BaVBiO6 (space group P312) / r²SCAN0+SOC / theoretical bandgap 3.3 eV